First-principles data

monolayer MoS2 with an areal density of 2.9 nm⁻² of Cl substituted on the S sublattice, recoil ejection of MoCl2 from the surface, MoCl2 (bridging ligands included) given a 13.12 eV kick normal to and out of the surface, 4 Mo-S and 4 Cl-Mo bonds to the surface, Mo lying 1.90 Å below the top atom, 1.40 nm² lateral cell, 0 K, one MD run
functional: r2SCAN molecular dynamics
m(MoCl2) within the atomic spheres at t = 159.54 fs: 3.12 Bohr magnetons
m(MoCl2) within the atomic spheres at t = 199.58 fs: 3.32 Bohr magnetons
m(MoCl2) within the atomic spheres at t = 242.05 fs: 3.37 Bohr magnetons
m(MoCl2) within the atomic spheres at t = 297.26 fs: 3.34 Bohr magnetons